Simulation summary

Ba2Cu2PAs (space group P-6m2) by OFR2 -> density of states within about 0.2 eV of the Fermi level 0.128 states/eV per atom
Ba₂Pd₆GeAs (space group R-3m, No. 166) by r2SCAN -> density of states within about 0.2 eV of the Fermi level 0.410 states/eV per atom, shear modulus (Hill average) 24.71 GPa, Young's modulus (Hill average) 68.04 GPa, elastic constant C11 137.5 GPa, elastic constant C12 70.65 GPa, elastic constant C13 71.98 GPa
V₂Mn₄GeSi (space group P4/mmm, No. 123) by HSE12 -> density of states within about 0.2 eV of the Fermi level 0.443 states/eV per atom, shear modulus (Hill average) 58.74 GPa, Young's modulus (Hill average) 164.3 GPa, elastic constant C11 339.8 GPa, elastic constant C12 285.5 GPa, elastic constant C13 182.5 GPa
La₄IrSeS₂ (space group P2/m, No. 10) by vdW-DF2 -> density of states within about 0.2 eV of the Fermi level 0.804 states/eV per atom
carborundum (space group P2₁/m, No. 11), at 2.5 gigapascals by LDA -> density of states within about 0.2 eV of the Fermi level 0.143 states/eV per atom
Lu₃PdNi₂ (space group P4/mmm, No. 123) by LDA (VWN) -> density of states within about 0.2 eV of the Fermi level 0.583 states/eV per atom
WMoRuCo (space group Pmm2, No. 25) by LDA -> density of states within about 0.2 eV of the Fermi level 1.061 states/eV per atom, mean Fermi velocity 3.505 10⁵ m/s
NbRe₂Se₂Te₄ (space group P3m1, No. 156) by r2SCAN+rVV10 -> density of states within about 0.2 eV of the Fermi level 0.525 states/eV per atom, spin polarisation near the Fermi level 17.84 %, largest spin moment on one atom 0.891 μB
Co₄CuAl₅ (space group R-3m, No. 166), biaxial ε∥ = +3%, (0001) plane by LDA -> density of states within about 0.2 eV of the Fermi level 0.591 states/eV per atom
Ti₄N₃ (space group I4/mmm, No. 139) by PBEsol -> density of states within about 0.2 eV of the Fermi level 0.533 states/eV per atom
LaPdCuZn (space group R3m, No. 160) by HSE06 -> density of states within about 0.2 eV of the Fermi level 0.471 states/eV per atom, mean Fermi velocity 6.001 10⁵ m/s
HfZrNi₄Si₄ (space group Cmmm, No. 65) by r2SCAN -> density of states within about 0.2 eV of the Fermi level 0.542 states/eV per atom